Computed values

formula	symmetry	system	method	incompressibility [GPa]	expt.
ScTiGe	I4/mmm	no spin	r2SCAN	102	-
AlCrSbO6	P42nm	-	r2SCAN	236	-
SiSe (silicon monoselenide)	Fm-3m	-	r²SCAN+rVV10	68	-
BN (boron nitride)	P6₃/mmc	-	r2SCAN	130	bulk modulus 36.5 GPa (hexagonal)